crystal & symmetry & system & method & result \\
\hline
SiSn & Fmmm & - & PET-MAD-S 1.6 (machine-learned potential) & volume per atom 28.6 Å³/atom \\
BaHg2As2 & I4/mmm & +1.2% uniaxial strain along [110] & WC & computed bandgap 0.00 eV \\